Calculations on the reaction W(CO)6 → W(CO)5* + CO at a full inhibitor layer of (dimethylamino)trimethylsilane (bound by SiMe3(NMe2) + H* → SiC3H9* + C2H7N; 2.7 per nm²) on amorphous Al$_2$O$_3$ film surface with an areal OH density of 7.2/nm² (slab cell with a surface area of 1.11 nm²) with r2SCAN+rVV10 (remark: one patch of a glass that a learned potential made; the slab has a lower form) yield an atoms-in-molecules (AIM) charge of the reacting O atom at the transition state of -1.64 e, an atoms-in-molecules (AIM) charge of the reacting W atom at the transition state of 1.69 e and an atoms-in-molecules (AIM) charge of the reacting C atom at the transition state of 1.05 e. Calculations on the reaction O-[C3H9Si]* + MoF6 → O-MoF5* + [C3H9Si]F at a full inhibitor layer of (dimethylamino)trimethylsilane (bound by SiMe3(NMe2) + H* → SiC3H9* + C2H7N; 2.8 per nm²), less one molecule per cell, on amorphous SiO$_2$ film surface with an areal OH density of 4.1/nm² (slab cell with a surface area of 1.45 nm²) with r2SCAN+rVV10 (remark: an unconfirmed saddle; one patch of a glass that a learned potential made; the slab has a lower form) yield an atoms-in-molecules (AIM) charge of the reacting O atom at the transition state of -1.47 e, an atoms-in-molecules (AIM) charge of the reacting Si atom at the transition state of 2.98 e, an atoms-in-molecules (AIM) charge of the reacting Mo atom at the transition state of 3.17 e and an atoms-in-molecules (AIM) charge of the reacting F atom at the transition state of -0.72 e. With r2SCAN+rVV10, we obtain for the reaction O-H* + ZrCl4 → O-ZrCl3* + HCl (first ligand exchange) on OH-covered a-HfO$_2$ with 6.7 OH nm⁻² (lateral cell area of 1.19 nm²) (remark: one patch of a glass that a learned potential made; the saddle may be that of another motion) a Bader partial charge of the reacting oxygen atom at the transition state of -1.23 e, a Bader partial charge of the reacting hydrogen atom at the transition state of 0.35 e, a Bader partial charge of the reacting zirconium atom at the transition state of 2.48 e and a Bader partial charge of the reacting chlorine atom at the transition state of -0.36 e.